monoclinic Ca5SrSe6 (space group No. 12) by PET-OMat-S (machine-learned potential) => bulk modulus K 48 GPa
LaCoAl6 (space group P4/mmm), on the lattice of LaCoGa6 by PET-OMat-S (machine-learned potential) => bulk modulus K 86 GPa
Pb2SnS3 (space group Pmmn) by SOGGA => bulk modulus K 57 GPa
ZrAgAl (space group P-62m) by r²SCAN => bulk modulus K 122 GPa
tetragonal Ga2CuIr2CrHf2 (space group No. 115) by MACE-MPA-0 (machine-learned potential) => bulk modulus K 180 GPa
tetragonal CdBeSe2 (space group No. 122) by r²SCAN => bulk modulus K 64 GPa
orthorhombic CrV (space group No. 74) by HSE => bulk modulus K 247 GPa
cubic ZnRh7 (space group No. 225) by HSE12s => bulk modulus K 269 GPa
monoclinic GaIn2NaI4 (space group No. 10) by PET-OMat-S (machine-learned potential) => bulk modulus K 15 GPa
Ag2Zn2AlGaSe6 (space group P1) by HSE => bulk modulus K 57 GPa
KBrF6 (space group R-3m) by AM05 => bulk modulus K 17 GPa
trigonal GaHf6As2 (space group No. 143) by MACE-MPA-0 (machine-learned potential) => bulk modulus K 137 GPa
hexagonal GaMnZrC (space group No. 187) by MACE-MPA-0 (machine-learned potential) => bulk modulus K 105 GPa
trigonal SnHfZrS6 (space group No. 156) by r²SCAN+rVV10 => bulk modulus K 38 GPa
cubic GaNiCuTi (space group No. 216) by r²SCAN => bulk modulus K 168 GPa
LaAu4Ag (space group F-43m) by HSE => bulk modulus K 109 GPa